Within r²SCAN+rVV10, one adsorbed Fe atom on an Ir(100) substrate (remark: this method missed its lab check on barriers) is found to have a surface migration energy by the hopping mechanism, easiest direction of 1.085 eV and an Ea for exchange with a surface atom of 1.498 eV. Within PBEsol, one Au adatom on strained Cu(100) (εxx = εyy = +1.5%) (remark: not checked against measurements) is found to have a surface migration energy by the hopping mechanism, easiest direction of 0.649 eV and an Ea for exchange with a surface atom of 0.794 eV. one Au adatom on the Mo(110) surface biaxially compressed by 3% was studied in RPBE (remark: not checked against measurements), where its surface migration energy by the hopping mechanism, easiest direction equals 0.170 eV. Within RPBE, one adsorbed Bi atom on an Al(111) substrate (remark: the same calculation in r2SCAN+rVV10 missed its lab check on barriers) is found to have a surface migration energy by the hopping mechanism, easiest direction of 0.180 eV.